{"compound": "Ba2Y2CuPtO8", "space_group": "Pnma", "method": "r²SCAN+U", "average Bader volume per Ba atom [Å^3]": 22.6, "average Bader volume per Y atom [Å^3]": 12.0, "average Bader volume per Cu atom [Å^3]": 9.6, "average Bader volume per Pt atom [Å^3]": 12.1, "average Bader volume per O atom [Å^3]": 12.9}
{"compound": "AlGe₄La₂Pt₃", "space_group": "P-4m2", "method": "r²SCAN", "average Bader volume per La atom [Å^3]": 21.2, "average Bader volume per Pt atom [Å^3]": 23.7, "average Bader volume per Al atom [Å^3]": 9.8, "average Bader volume per Ge atom [Å^3]": 18.1}
{"compound": "AgAu₃Cs₄", "space_group": "Pmm2", "method": "r²SCAN", "average Bader volume per Cs atom [Å^3]": 41.6, "average Bader volume per Ag atom [Å^3]": 38.8, "average Bader volume per Au atom [Å^3]": 40.5}
{"compound": "B₂Ni₄Ta", "space_group": "Cmmm", "method": "r²SCAN", "average Bader volume per Ta atom [Å^3]": 11.7, "average Bader volume per Ni atom [Å^3]": 10.2, "average Bader volume per B atom [Å^3]": 8.2}